{"compound": "Sr₃Cu₄Ga₄", "space_group": "Immm, No. 71", "method": "r²SCAN", "400–700 nm absorption cross section per volume of a sphere in water in the small-particle limit [μm²/μm³]": 35, "700–1350 nm absorption cross section per volume of a sphere in water in the small-particle limit [μm²/μm³]": 5.9}
{"compound": "Ti₈Au₂C₃N₃", "space_group": "P3̄m1, No. 164", "method": "r²SCAN", "400–700 nm absorption cross section per volume of a sphere in water in the small-particle limit [μm²/μm³]": 19, "700–1350 nm absorption cross section per volume of a sphere in water in the small-particle limit [μm²/μm³]": 4.5}
{"compound": "Hf3RhPd2Ga3", "space_group": "P-6", "method": "r²SCAN", "400–700 nm absorption cross section per volume of a sphere in water in the small-particle limit [μm²/μm³]": 11, "700–1350 nm absorption cross section per volume of a sphere in water in the small-particle limit [μm²/μm³]": 3.8}
{"compound": "Ba₃Au₉Sn₂", "space_group": "Immm, No. 71", "method": "r²SCAN", "400–700 nm absorption cross section per volume of a sphere in water in the small-particle limit [μm²/μm³]": 25, "700–1350 nm absorption cross section per volume of a sphere in water in the small-particle limit [μm²/μm³]": 4.8}
{"compound": "CuTi₃S₆", "space_group": "R3̄, No. 148", "method": "r²SCAN", "400–700 nm absorption cross section per volume of a sphere in water in the small-particle limit [μm²/μm³]": 15, "700–1350 nm absorption cross section per volume of a sphere in water in the small-particle limit [μm²/μm³]": 6.5}
{"compound": "Sr₂Pd₅Zn₅", "space_group": "Pmmm, No. 47", "method": "r²SCAN", "400–700 nm absorption cross section per volume of a sphere in water in the small-particle limit [μm²/μm³]": 26, "700–1350 nm absorption cross section per volume of a sphere in water in the small-particle limit [μm²/μm³]": 4.9}
{"compound": "Zr₂SnN", "space_group": "P6₃/mmc, No. 194", "method": "r²SCAN", "400–700 nm absorption cross section per volume of a sphere in water in the small-particle limit [μm²/μm³]": 15, "700–1350 nm absorption cross section per volume of a sphere in water in the small-particle limit [μm²/μm³]": 5.8}
{"compound": "ordered Zr₂Te₂.₅Se₀.₅", "space_group": "C2/m, No. 12", "method": "r²SCAN+rVV10", "400–700 nm absorption cross section per volume of a sphere in water in the small-particle limit [μm²/μm³]": 20, "700–1350 nm absorption cross section per volume of a sphere in water in the small-particle limit [μm²/μm³]": 4.2}
{"compound": "LaPd₂Al₃", "space_group": "P6/mmm, No. 191", "method": "r²SCAN", "400–700 nm absorption cross section per volume of a sphere in water in the small-particle limit [μm²/μm³]": 21, "700–1350 nm absorption cross section per volume of a sphere in water in the small-particle limit [μm²/μm³]": 8.0}
{"compound": "iron tetraboride (FeB₄)", "space_group": "Immm, No. 71", "method": "r²SCAN", "400–700 nm absorption cross section per volume of a sphere in water in the small-particle limit [μm²/μm³]": 6.1, "700–1350 nm absorption cross section per volume of a sphere in water in the small-particle limit [μm²/μm³]": 4.0}
{"compound": "Li2Sr3In", "space_group": "P-3m1", "method": "r²SCAN", "400–700 nm absorption cross section per volume of a sphere in water in the small-particle limit [μm²/μm³]": 41, "700–1350 nm absorption cross section per volume of a sphere in water in the small-particle limit [μm²/μm³]": 12}
{"compound": "Pd₄PtAu₄", "space_group": "I4/mmm, No. 139", "method": "r²SCAN", "400–700 nm absorption cross section per volume of a sphere in water in the small-particle limit [μm²/μm³]": 20, "700–1350 nm absorption cross section per volume of a sphere in water in the small-particle limit [μm²/μm³]": 4.0}
{"compound": "Y₂Pt₈P", "space_group": "Amm2, No. 38", "method": "r²SCAN", "400–700 nm absorption cross section per volume of a sphere in water in the small-particle limit [μm²/μm³]": 16, "700–1350 nm absorption cross section per volume of a sphere in water in the small-particle limit [μm²/μm³]": 3.8}
{"compound": "La₂AgAu₆", "space_group": "P3̄m1, No. 164", "method": "r²SCAN", "400–700 nm absorption cross section per volume of a sphere in water in the small-particle limit [μm²/μm³]": 26, "700–1350 nm absorption cross section per volume of a sphere in water in the small-particle limit [μm²/μm³]": 5.9}
{"compound": "Ti₂V₃Ru", "space_group": "R3̄m, No. 166", "method": "r²SCAN", "400–700 nm absorption cross section per volume of a sphere in water in the small-particle limit [μm²/μm³]": 11, "700–1350 nm absorption cross section per volume of a sphere in water in the small-particle limit [μm²/μm³]": 2.7}
{"compound": "Ti₄CO₅", "space_group": "C2/m, No. 12", "method": "r²SCAN+U", "400–700 nm absorption cross section per volume of a sphere in water in the small-particle limit [μm²/μm³]": 12, "700–1350 nm absorption cross section per volume of a sphere in water in the small-particle limit [μm²/μm³]": 16}
{"compound": "SrRh₆Si₃As", "space_group": "P6̄m2, No. 187", "method": "r²SCAN", "400–700 nm absorption cross section per volume of a sphere in water in the small-particle limit [μm²/μm³]": 14, "700–1350 nm absorption cross section per volume of a sphere in water in the small-particle limit [μm²/μm³]": 4.4}
{"compound": "MgZnGa6", "space_group": "P4/mmm", "method": "r²SCAN", "400–700 nm absorption cross section per volume of a sphere in water in the small-particle limit [μm²/μm³]": 2.6, "700–1350 nm absorption cross section per volume of a sphere in water in the small-particle limit [μm²/μm³]": 0.68}
{"compound": "LaPd₂BiSb", "space_group": "P4/nmm, No. 129", "method": "r²SCAN", "400–700 nm absorption cross section per volume of a sphere in water in the small-particle limit [μm²/μm³]": 19, "700–1350 nm absorption cross section per volume of a sphere in water in the small-particle limit [μm²/μm³]": 7.4}
{"compound": "Nb11W5", "space_group": "Pm-3m", "method": "r²SCAN", "400–700 nm absorption cross section per volume of a sphere in water in the small-particle limit [μm²/μm³]": 12, "700–1350 nm absorption cross section per volume of a sphere in water in the small-particle limit [μm²/μm³]": 4.5}
{"compound": "SrPt2CuAl", "space_group": "I-4m2", "method": "r²SCAN", "400–700 nm absorption cross section per volume of a sphere in water in the small-particle limit [μm²/μm³]": 20, "700–1350 nm absorption cross section per volume of a sphere in water in the small-particle limit [μm²/μm³]": 7.8}
{"compound": "HfZrC", "space_group": "C2/m, No. 12", "method": "r²SCAN", "400–700 nm absorption cross section per volume of a sphere in water in the small-particle limit [μm²/μm³]": 20, "700–1350 nm absorption cross section per volume of a sphere in water in the small-particle limit [μm²/μm³]": 6.6}
{"compound": "Y₂Ag₁₅Zn₂", "space_group": "R3̄m, No. 166", "method": "r²SCAN", "400–700 nm absorption cross section per volume of a sphere in water in the small-particle limit [μm²/μm³]": 32, "700–1350 nm absorption cross section per volume of a sphere in water in the small-particle limit [μm²/μm³]": 2.4}
{"compound": "ScCo₄Si₂", "space_group": "P4₂/mnm, No. 136", "method": "r²SCAN", "400–700 nm absorption cross section per volume of a sphere in water in the small-particle limit [μm²/μm³]": 18, "700–1350 nm absorption cross section per volume of a sphere in water in the small-particle limit [μm²/μm³]": 4.2}
{"compound": "Mg3Ag7Ga2", "space_group": "I4/mmm", "method": "r²SCAN", "400–700 nm absorption cross section per volume of a sphere in water in the small-particle limit [μm²/μm³]": 18, "700–1350 nm absorption cross section per volume of a sphere in water in the small-particle limit [μm²/μm³]": 2.7}
{"compound": "YAgGa₂", "space_group": "Cmcm, No. 63", "method": "r²SCAN", "400–700 nm absorption cross section per volume of a sphere in water in the small-particle limit [μm²/μm³]": 14, "700–1350 nm absorption cross section per volume of a sphere in water in the small-particle limit [μm²/μm³]": 4.8}
{"compound": "tetragonal Nb₅Ge₃", "method": "r²SCAN", "400–700 nm absorption cross section per volume of a sphere in water in the small-particle limit [μm²/μm³]": 13, "700–1350 nm absorption cross section per volume of a sphere in water in the small-particle limit [μm²/μm³]": 5.3}
{"compound": "VMoCo₆", "space_group": "P6̄m2, No. 187", "method": "r²SCAN", "400–700 nm absorption cross section per volume of a sphere in water in the small-particle limit [μm²/μm³]": 5.8, "700–1350 nm absorption cross section per volume of a sphere in water in the small-particle limit [μm²/μm³]": 1.8}
{"compound": "MnNiRhSn", "space_group": "I-4m2", "method": "r²SCAN", "400–700 nm absorption cross section per volume of a sphere in water in the small-particle limit [μm²/μm³]": 18, "700–1350 nm absorption cross section per volume of a sphere in water in the small-particle limit [μm²/μm³]": 8.1}
{"compound": "ZnGa₄Al₅", "space_group": "Pmmm, No. 47", "method": "r²SCAN", "400–700 nm absorption cross section per volume of a sphere in water in the small-particle limit [μm²/μm³]": 2.0, "700–1350 nm absorption cross section per volume of a sphere in water in the small-particle limit [μm²/μm³]": 0.81}
{"compound": "dihafnium nitride (Hf₂N)", "space_group": "Pnnm, No. 58", "method": "r²SCAN", "400–700 nm absorption cross section per volume of a sphere in water in the small-particle limit [μm²/μm³]": 17, "700–1350 nm absorption cross section per volume of a sphere in water in the small-particle limit [μm²/μm³]": 6.9}
{"compound": "Sr₃O₂F", "space_group": "Cmcm, No. 63", "method": "r²SCAN", "400–700 nm absorption cross section per volume of a sphere in water in the small-particle limit [μm²/μm³]": 6.4, "700–1350 nm absorption cross section per volume of a sphere in water in the small-particle limit [μm²/μm³]": 22}